First-principles data

r2SCAN+rVV10 gives polar orthorhombic (Pca21) Hf0.5Zr0.5O2 with La on 12.5% of the cation sites and compensating vacancies on 3.12% of the O sites ((111) film, equibiaxial strain 0%, one SQS realization, cell contents Hf14Zr14La4O62) a mean Born effective charge of La of 4.26 e, a mean Born effective charge of Hf of 5.25 e, a mean Born effective charge of Zr of 5.24 e and a mean Born effective charge of O of -2.64 e.
r2SCAN+rVV10 gives tetragonal (P42/nmc) Hf0.5Zr0.5O2 with La on 6.25% of the cation sites, Ge on 3.12% of the cation sites and compensating vacancies on 1.56% of the O sites (stress-free, one quasi-random Zr15Hf14La2GeO63 cell) a mean Born effective charge of La of 4.25 e, a mean Born effective charge of Hf of 5.27 e, a mean Born effective charge of Zr of 5.36 e, a mean Born effective charge of Ge of 3.82 e and a mean Born effective charge of O of -2.64 e.
r2SCAN+rVV10 gives Hf0.5Zr0.5O2 with the monoclinic P21/c structure, La acceptors on 6.25% of the cation sublattice, O-site vacancies (1.56%) providing charge compensation (polar-phase (111) in-plane lattice, ε_∥ = +1%, this phase in its lowest-energy epitaxial orientation, single quasirandom Hf15Zr15La2O63 supercell) a mean Born effective charge of La of 4.33 e, a mean Born effective charge of Hf of 5.18 e, a mean Born effective charge of Zr of 5.25 e and a mean Born effective charge of O of -2.62 e.
r2SCAN+rVV10 predicts that monoclinic Hf0.5Zr0.5O2 of space group P21/c doped with La (3.12% of cation sites) and Al (3.12% of cation sites), compensated by vacancies on 1.56% of O sites (relaxed lattice parameters and positions (zero stress), one Hf15Zr15LaAlO63 SQS, no configurational averaging) has a mean Born effective charge of La of 4.32 e, a mean Born effective charge of Hf of 5.15 e, a mean Born effective charge of Zr of 5.22 e, a mean Born effective charge of Al of 3.50 e and a mean Born effective charge of O of -2.59 e.